Simulation summary

Within EAM (force field), CoMg2 in #164 is found to have a lowest zone-center optical phonon frequency (negative if imaginary) of 102.7 cm^-1.
Within SevenNet-0 (machine-learned potential), Sc2InN3 in #139 (uniaxial strain ∥ [001]: -2.25%) is found to have a lowest zone-center optical phonon frequency (negative if imaginary) of 140.6 cm^-1.
Lu2NAs in #156 was studied in SevenNet-l3i5 (machine-learned potential) (remark: doubtful: it relaxed to a cell whose proportions differ from the given one's by over 8%), where its lowest zone-center optical phonon frequency (negative if imaginary) equals 42.31 cm^-1.
wurtzite GaN in P63mc (+4.5% shear strain between [1-100] and [0001]) was studied in Stillinger-Weber (force field), where its lowest zone-center optical phonon frequency (negative if imaginary) equals 171.2 cm^-1.
1T-HfSe2 in P-3m1 was studied in DFT-LDA, where its lowest zone-center optical phonon frequency (negative if imaginary) equals 103.5 cm^-1.
wurtzite CdSe (ε_biax = +1.5% in the (0001) plane, all other strains zero) was studied in vdW-DF-C09, where its lowest zone-center optical phonon frequency (negative if imaginary) equals 26.71 cm^-1.
Within MACE-MPA-0 (machine-learned potential), ordered Ba0.5Sr0.5Ti0.5Zr0.5O3 in #216 is found to have a lowest zone-center optical phonon frequency (negative if imaginary) of -73.53 cm^-1.
ordered Sn0.5Ge0.5O2 in #109 (biaxial ε∥ = -1.5%, (001) plane) was studied in DFT (PBEsol), where its lowest zone-center optical phonon frequency (negative if imaginary) equals 108.0 cm^-1.
Within MACE-MPA-0+D3(BJ) (machine-learned potential), ordered In1.5Ga0.5AsBi in #115 (at the lattice parameters of In3GaAs2Sb2) is found to have a lowest zone-center optical phonon frequency (negative if imaginary) of 27.97 cm^-1.
Within PET-OMat-S (machine-learned potential), WTiO4 in #65 (remark: doubtful: it relaxed to a cell whose proportions differ from the given one's by over 8%) is found to have a lowest zone-center optical phonon frequency (negative if imaginary) of -254.8 cm^-1.
Within AM05, Ge2SeTe in P4/mmm is found to have a lowest zone-center optical phonon frequency (negative if imaginary) of -105.3 cm^-1.
hcp Cd (under 6 GPa pressure) was studied in DFT-LDA, where its lowest zone-center optical phonon frequency (negative if imaginary) equals 52.83 cm^-1.
BaO in #129 (at the lattice parameters of PbO) was studied in r2SCAN+rVV10, where its lowest zone-center optical phonon frequency (negative if imaginary) equals 120.8 cm^-1.
Within PET-MAD-S 1.6 (machine-learned potential), B2Al5P2As5 in R3m is found to have a lowest zone-center optical phonon frequency (negative if imaginary) of 48.82 cm^-1.
Within DFT (PBEsol), geikielite (MgTiO3) in R-3 is found to have a lowest zone-center optical phonon frequency (negative if imaginary) of 223.7 cm^-1.
A 2D sheet of BN (in-plane strain: +0.8%, biaxial) was studied in Tersoff (force field), where its lowest zone-center optical phonon frequency (negative if imaginary) equals 887.6 cm^-1.